Simulation summary

PBEsol on HSE06 geometries run on wurtzite AlN (P63mc), Sc_Al-S_N pair, charge 0, spin 1/2, about Cs symmetry, nucleus: N with 4 Al at 1.87 to 1.91 Å, 5.34 Å from the atom with the most spin finished: quadrupolar coupling constant C_Q for nitrogen-14 = 0.34 MHz, net spin within the atom's Voronoi cell = 0.007 electrons